{"compound": "the gas-phase reaction WF6 + Si(NH2)4 → W(NHSi(NH2)3)F5 + HF", "system": "second reactant: a molecular model of an amino group; surface modeled: silicon nitride", "method": "r2SCAN-D4//ωB97X-D3(BJ)", "remark": "not checked against measurements; another of the model's groups binds in the highest saddle, which may lie too low", "ΔH‡(298 K) relative to separated reactants on the singlet surface [kJ mol⁻¹]": 52.5}
{"compound": "wurtzite AlN", "system": "carbon substitutional on aluminum, charge -2, spin 1/2, about Cs symmetry, nucleus: N with 4 Al at 1.80 to 2.16 Å, 2.78 Å from the atom with the most spin", "method": "PBEsol on HSE06 geometries", "remark": "this charge is never the stable one", "¹⁴N isotropic hyperfine coupling constant [MHz]": 12.5, "dipolar hyperfine coupling T of ¹⁴N (A∥ = A_iso + 2T) [MHz]": 2.66, "¹⁴N quadrupole coupling constant e²qQ/h [MHz]": -0.33, "Voronoi spin population of the atom [electrons]": 0.053}